First-principles data

## AlGaTi2 (Cmmm), neutral Al vacancy, 32-atom cell, chemical potentials of the pure elements
DFT-r2SCAN results
remark: doubtful: it includes the strain energy of another functional's geometry
defect formation enthalpy ΔHf: 2.8 eV

## Fe4GdSc (F-43m), neutral Gd-on-Sc antisite, 24-atom cell, chemical potentials of the pure elements
DFT-PBEsol results
remark: not the ground state
defect formation enthalpy ΔHf: 0.7 eV

## As3Ga2In4P3 (Cm), neutral P-on-Ga antisite (next to 1 As and 3 P), 36-atom cell, chemical potentials of the pure elements
DFT-r2SCAN results
defect formation enthalpy ΔHf: 2.6 eV

## SnGe3Se2Te2 (Pm), neutral Sn-on-Te antisite (6-fold site), 32-atom cell, from the pure elements
DFT-PBE results
defect formation enthalpy ΔHf: 1.4 eV

## α-N4Si3, neutral interstitial Si, 28-atom host supercell, Si-rich regime
DFT-PBE results
remark: doubtful: it includes the strain energy of another functional's geometry
defect formation enthalpy ΔHf: 5.9 eV

## AgI4In (P2/m), neutral I vacancy (next to 1 Ag and 2 In), 24-atom cell, chemical potentials of the pure elements
PBE+D3(BJ) results
defect formation enthalpy ΔHf: 2.1 eV

## AlGaInN3 (P3m1), neutral interstitial Al, 36-atom cell, chemical potentials of the pure elements
SevenNet-l3i5 (machine-learned potential) results
defect formation enthalpy ΔHf: 1.3 eV

## Nb5CN4 (I4/m), neutral O interstitial, 30-atom cell, from the pure elements
DFT-PBE results
remark: doubtful: it includes the strain energy of another functional's geometry
defect formation enthalpy ΔHf: 1.9 eV

## GaInN6Sc4 (C2/m), neutral Sc vacancy (site 1 of 2), 24-atom cell, chemical potentials of the pure elements
DFT-PBE results
defect formation enthalpy ΔHf: 8.6 eV

## MgO2Zn (Cm), neutral Mg vacancy (site 2 of 3), 36-atom cell, chemical potentials of the pure elements
MACE-MPA-0 (machine-learned potential) results
defect formation enthalpy ΔHf: 6.5 eV

## AlGa2InO6 (Cm), neutral O vacancy (next to 2 Al, 1 Ga and 1 In), 30-atom cell, chemical potentials of the pure elements
PBE+D3 results
remark: doubtful: it includes the strain energy of another functional's geometry
defect formation enthalpy ΔHf: 4.2 eV

## CdMg5Se7Zn (Imm2), neutral Se vacancy (site 2 of 7), 28-atom cell, chemical potentials of the pure elements
DFT-PBEsol results
defect formation enthalpy ΔHf: 2.6 eV

## HfAgGa2 (P4/mmm), neutral Ga vacancy, 32-atom cell, from the pure elements
r²SCAN+rVV10 results
remark: doubtful: it includes the strain energy of another functional's geometry
defect formation enthalpy ΔHf: 2.0 eV

## O6Sc2SiZn (P21/c), neutral Si vacancy, 40-atom cell, chemical potentials of the pure elements
optB88-vdW results
remark: doubtful: it includes the strain energy of another functional's geometry
defect formation enthalpy ΔHf: 12.8 eV

## moncheite (PtTe2), neutral interstitial Pt, 27-atom host supercell, Te-rich regime
rev-vdW-DF2 results
remark: doubtful: it includes the strain energy of another functional's geometry
defect formation enthalpy ΔHf: 2.8 eV

## AlHN2Sn (P-6m2), neutral Al-on-Sn antisite, 30-atom cell, chemical potentials of the pure elements
rSCAN results
remark: doubtful: it includes the strain energy of another functional's geometry
defect formation enthalpy ΔHf: -0.8 eV

## Fe7MnN2 (P4/mmm), neutral Mn vacancy, 40-atom cell, chemical potentials of the pure elements
MACE-MPA-0 (machine-learned potential) results
defect formation enthalpy ΔHf: 1.2 eV

## TlGaSSe, neutral Tl-on-Ga antisite in a sheet, 36-atom cell, from the pure elements
PET-MAD-S 1.6 (machine-learned potential) results
defect formation enthalpy ΔHf: 0.0 eV

## Al2GaN3 (Cmc21), neutral N-on-Al antisite (site 2 of 2), 24-atom cell, chemical potentials of the pure elements
PBE+D3(BJ) results
remark: doubtful: it includes the strain energy of another functional's geometry
defect formation enthalpy ΔHf: 9.1 eV

## BiSb3Se3Te3 (Cm), neutral Se vacancy (site 3 of 3), 30-atom cell, chemical potentials of the pure elements
DFT (LDA) results
remark: doubtful: it includes the strain energy of another functional's geometry
defect formation enthalpy ΔHf: 2.3 eV

## CHfNZr (R3m), neutral Hf-on-Zr antisite, 28-atom cell, chemical potentials of the pure elements
DFT-PBE results
defect formation enthalpy ΔHf: -0.1 eV

## Al4CuIr (R-3m), neutral Cu vacancy, 24-atom cell, chemical potentials of the pure elements
r²SCAN+SOC results
remark: doubtful: it includes the strain energy of another functional's geometry
defect formation enthalpy ΔHf: 1.5 eV

## AlGaP2 (P-4m2), neutral P vacancy, 32-atom cell, chemical potentials of the pure elements
DFT-PBE results
remark: doubtful: it includes the strain energy of another functional's geometry
defect formation enthalpy ΔHf: 3.6 eV

## MoS2Se2Ti (P-6m2), neutral interstitial O atom, 24-atom cell, chemical potentials of the pure elements
DFT (LDA) results
remark: doubtful: it includes the strain energy of another functional's geometry
defect formation enthalpy ΔHf: -2.3 eV